HSE06 run on oxygen vacancy in TiN(001)/m-HfO2(010)/TiN(001) stack with 3.7 extra O atoms per nm², at interface 1, 2.0 Å away from the last atomic plane of the electrode, bonded to 2×Hf and 1×Ti, 9.4×10¹³ cm⁻² (remark: one site in one model; only metastable here; includes a wider rearrangement of the stack; not checked against measurements) finished: defect formation energy for electrons exchanged with the electrode Fermi level, with respect to O2 molecules = 5.99 eV, gettering energy of this site's O into the electrode on an inner N site, the N moving towards the interface or into it (negative if exothermic) = 7.01 eV, scavenging energy for moving this site's O into an existing N vacancy in the electrode (negative = favourable) = 2.18 eV, segregation energy of this site's O to the nearer interface (negative = segregation favored) = 3.83 eV